{"compound": "Sr2N", "space_group": "R-3m", "method": "r²SCAN", "heat of formation [eV atom⁻¹]": -0.7}
{"compound": "Pa2Fe3Co", "space_group": "Cmcm", "method": "r²SCAN", "heat of formation [eV atom⁻¹]": -0.1}